Calculations on IrRuNb$_6$ in Pm$\bar{3}$, No. 200 with revTPSS (remark: doubtful: it includes the strain energy of another functional's geometry) yield an energy of mixing from Nb3Ir and Nb3Ru in the Pm-3n structure of -5.152 meV/atom.